First-principles data

A neutral Pt vacancy (site 1 of 4) in Pt9Zn2In in P4/mmm (24-atom cell, from the pure elements) was studied in PET-OMat-S (machine-learned potential), where its formation energy equals 0.88 eV.

A neutral vacancy on the S sublattice (site 4 of 5) in MgZn5S5Se in Cm (36-atom supercell, elemental reference states) was studied in LDA (remark: doubtful: it includes the strain energy of another functional's geometry), where its formation energy equals 4.38 eV.

A neutral H interstitial in Sr3P2 in P-3m1 (30-atom cell, P-rich) was studied in WC (remark: doubtful: it includes the strain energy of another functional's geometry), where its formation energy equals 0.62 eV.

The neutral C interstitial in VCuGa2 in P4/mmm (32-atom supercell, elemental reference states) was studied in HSE06 (remark: doubtful: it includes the strain energy of another functional's geometry), where its formation energy equals 1.70 eV.

Within PET-OMAD-S (machine-learned potential), a neutral vacancy on the Sc sublattice (next to 1 Se, 2 Si and 3 Te) in Sc8Si3Te4Se in R-3m (32-atom supercell, elemental reference states) is found to have a formation energy of 3.33 eV.

A neutral Pt antisite on the Ir site (5-fold site) in Zr2Ir3PtSi4 in P-4m2 (30-atom supercell, elemental reference states) was studied in PET-OMat-S (machine-learned potential), where its formation energy equals -0.09 eV.

Within SevenNet-0 (machine-learned potential), a neutral As antisite on the Al site (site 4 of 4) in Al4N2PAs in R3m (32-atom supercell, elemental reference states) is found to have a formation energy of 2.76 eV.

Within r²SCAN, a neutral vacancy on the P sublattice (site 1 of 2) in In3P2As in P63mc (36-atom supercell, elemental reference states) is found to have a formation energy of 2.92 eV.

A neutral Ga interstitial in BaAuZn2Ga in I4mm (25-atom supercell, elemental reference states) was studied in HSE06 (remark: doubtful: it includes the strain energy of another functional's geometry), where its formation energy equals 1.00 eV.

Within HSE06, a neutral As antisite on the Ta site in TaNb5AsP5 in P1 (48-atom supercell, elemental reference states) is found to have a formation energy of 5.07 eV.

A neutral vacancy on the La sublattice in LaYGa2Al2 in P-3m1 (24-atom supercell, elemental reference states) was studied in r2SCAN+D3(BJ), where its formation energy equals 4.59 eV.

Within BEEF-vdW, the neutral H interstitial in Au5Al in P-62m (36-atom supercell, Au-rich conditions) (remark: doubtful: it includes the strain energy of another functional's geometry) is found to have a formation energy of 1.47 eV.

A neutral vacancy on the Cu sublattice in PtCuTe4 in P2/m (48-atom supercell, elemental reference states) was studied in HSE06 (remark: doubtful: it includes the strain energy of another functional's geometry), where its formation energy equals 0.70 eV.

Within r²SCAN, a neutral vacancy on the Te sublattice (3-fold site) in CsMnTe2 in P-1 (32-atom supercell, elemental reference states) is found to have a formation energy of 0.99 eV.

Within PBEsol, the neutral H interstitial in Ca6InO8 in Fm-3m (30-atom supercell, elemental reference states) is found to have a formation energy of -2.46 eV.

A neutral Mg-on-Nb antisite (6-fold site) in Mg2Nb2O7 in P-1 (44-atom cell, from the pure elements) was studied in r²SCAN, where its formation energy equals 8.19 eV.

A neutral Pd-on-In antisite in PtPd2In in P4/mmm (32-atom cell, from the pure elements) was studied in PET-OMat-S (machine-learned potential), where its formation energy equals 1.73 eV.

A neutral Ag antisite on the Au site (13-fold site) in Au4Ag3Al in P4/mmm (32-atom supercell, elemental reference states) was studied in optB88-vdW (remark: doubtful: it includes the strain energy of another functional's geometry), where its formation energy equals 0.33 eV.

Within SCAN+rVV10, a neutral Na interstitial in Na5H4F in R-3m (30-atom supercell, elemental reference states) (remark: doubtful: it includes the strain energy of another functional's geometry) is found to have a formation energy of 3.26 eV.

Within LDA, a neutral vacancy on the Y sublattice (next to 2 C and 1 N) in Y8C3N in R-3m (24-atom supercell, elemental reference states) (remark: doubtful: it includes the strain energy of another functional's geometry) is found to have a formation energy of 3.49 eV.

Within HSE06, a neutral vacancy on the S sublattice (site 1 of 2) in magnesium sulphide in Pmmn (72-atom supercell, S-rich conditions) (remark: doubtful: it includes the strain energy of another functional's geometry) is found to have a formation energy of 4.50 eV.

The neutral H interstitial in TiHf5C5N in P2/m (24-atom supercell, elemental reference states) was studied in r²SCAN, where its formation energy equals 1.15 eV.

Within LDA, a neutral vacancy on the O sublattice (next to 2 Ga) in BiGaO3 in P21/c (40-atom supercell, elemental reference states) (remark: doubtful: it includes the strain energy of another functional's geometry) is found to have a formation energy of 4.84 eV.

Within HSE06, a neutral Zn antisite on the Zr site in ZrRh3Zn2 in P-3m1 (36-atom supercell, elemental reference states) (remark: doubtful: it includes the strain energy of another functional's geometry) is found to have a formation energy of 1.73 eV.